Simulation summary

| Compound | System | Theory | Remark | Bond dissociation energy D_0 [eV] |
|---|---|---|---|---|
| the gas-phase dissociation NbFCl → NbF + Cl | - | r2SCAN-D4//ωB97X-D3(BJ) | not checked against measurements | 5.09 |
| reaction CoOI(g) → CoO(g) + I(g) | - | r2SCAN-D4//ωB97X-D3(BJ) | not checked against measurements | 3.02 |
| gas-phase dissociation SiMe2(OMe) → SiMe(OMe) + CH3 | - | ωB97M-V//ωB97X-D3(BJ) | not checked against measurements | 2.07 |
| the gas-phase dissociation Nb(vinyl)Cl4 → NbCl4 + C2H3 | - | PBE0-D3(BJ)//ωB97X-D3(BJ) | not checked against measurements | 1.97 |
| gas-phase dissociation SnMe(OMe) → SnMe + OCH3 | - | B2GP-PLYP-D3(BJ)//ωB97X-D3(BJ) | not checked against measurements | 3.42 |
| the gas-phase dissociation NHF → NF + H | - | r2SCAN-D4//ωB97X-D3(BJ) | not checked against measurements | 3.06 |
| gas-phase dissociation MoCl2(OEt) → MoCl(OEt) + Cl | - | r2SCAN-D4//ωB97X-D3(BJ) | not checked against measurements | 4.29 |
| reaction RuClBr(g) → RuCl(g) + Br(g) | - | ωB97M-V//ωB97X-D3(BJ) | not checked against measurements; includes a large, rough spin-orbit shift | 3.17 |
| vapor-phase CF2BrCF2Br splitting into two neutral CF2Br species | parent molecule: 1,2-dibromotetrafluoroethane | CCSD(T)//ωB97X-D3(BJ) | not checked against measurements | 3.79 |
| gas-phase dissociation nPrSH → CH3CH2CHSH + H | parent molecule: 1-propanethiol | PBE0-D3(BJ)//ωB97X-D3(BJ) | not checked against measurements | 3.80 |
| gas-phase dissociation Ta(NMe2)2 → Ta(NMe2) + NMe2 | - | r2SCAN-D4//ωB97X-D3(BJ) | not checked against measurements | 3.69 |
| gas-phase dissociation GeMe3(StBu) → GeMe3 + StBu | - | r2SCAN-D4//ωB97X-D3(BJ) | not checked against measurements | 3.24 |
| gas-phase dissociation AlEt → Al + C2H5 | - | ωB97M-V//ωB97X-D3(BJ) | not checked against measurements | 2.82 |
| reaction SrCl2(g) → SrCl(g) + Cl(g) | - | PBE0-D3(BJ)//ωB97X-D3(BJ) | not checked against measurements | 4.78 |
| gas-phase dissociation AlCl3(NHMe2) → AlCl3 + HNMe2 | - | ωB97M-V//ωB97X-D3(BJ) | not checked against measurements | 1.86 |
| gas-phase dissociation iPrOH → (CH3)2COH + H | parent molecule: isopropanol | ωB97M-V//ωB97X-D3(BJ) | not checked against measurements | 3.94 |
| the gas-phase dissociation i-C3F7I → CF3CFICF2 + F | parent molecule: heptafluoro-2-iodopropane | B2GP-PLYP-D3(BJ)//ωB97X-D3(BJ) | not checked against measurements | 5.04 |
| gas-phase dissociation WPhF5 → WPhF4 + F | - | B2GP-PLYP-D3(BJ)//ωB97X-D3(BJ) | not checked against measurements | 4.10 |
| gas-phase dissociation ZnCl(Me-amd) → ZnCl + Me-amd | Me-amd: N,N'-dimethylacetamidinato | B2GP-PLYP-D3(BJ)//ωB97X-D3(BJ) | not checked against measurements | 3.83 |
| reaction SeO2Cl2(g) → SeO2Cl(g) + Cl(g) | - | r2SCAN-D4//ωB97X-D3(BJ) | not checked against measurements | 1.93 |
| reaction SeHBr(g) → SeBr(g) + H(g) | - | ωB97M-V//ωB97X-D3(BJ) | not checked against measurements | 2.95 |
| gas-phase dissociation IrCp(CO)(CNMe) → IrCp(CO) + CNMe | CNMe: methyl isocyanide | r2SCAN-D4//ωB97X-D3(BJ) | not checked against measurements; a ground state's spin is unsure | 3.09 |
| gas-phase dissociation BCl(OtBu) → B(OtBu) + Cl | - | ωB97M-V//ωB97X-D3(BJ) | not checked against measurements | 3.00 |
| gas-phase dissociation SeEtCl → SeEt + Cl | - | PBE0-D3(BJ)//ωB97X-D3(BJ) | not checked against measurements | 2.72 |
| vapor-phase BCl3(NH3) splitting into neutral BCl3 and NH3 fragments | - | B2GP-PLYP-D3(BJ)//ωB97X-D3(BJ) | not checked against measurements | 0.97 |
| reaction FeF2(CO)(g) → FeF(CO)(g) + F(g) | - | PBE0-D3(BJ)//ωB97X-D3(BJ) | not checked against measurements | 4.68 |
| gas-phase dissociation SnMe2(OH) → SnMe2 + OH | - | B2GP-PLYP-D3(BJ)//ωB97X-D3(BJ) | not checked against measurements | 2.79 |
| gas-phase dissociation Br2 → Br + Br | parent molecule: bromine | CCSD(T)//ωB97X-D3(BJ) | not checked against measurements | 1.84 |
| gas-phase dissociation Ti(OMe)3(SMe) → Ti(OMe)2(SMe) + OCH3 | - | r2SCAN-D4//ωB97X-D3(BJ) | not checked against measurements | 4.15 |
| reaction BBrI(g) → BBr(g) + I(g) | - | r2SCAN-D4//ωB97X-D3(BJ) | not checked against measurements | 2.40 |
| gas-phase dissociation MgCl(NMe2) → Mg(NMe2) + Cl | - | B2GP-PLYP-D3(BJ)//ωB97X-D3(BJ) | not checked against measurements | 4.75 |
| gas-phase dissociation i-C3F7CN → CF3CFCN + CF3 | parent molecule: heptafluoroisobutyronitrile | B2GP-PLYP-D3(BJ)//ωB97X-D3(BJ) | not checked against measurements | 3.37 |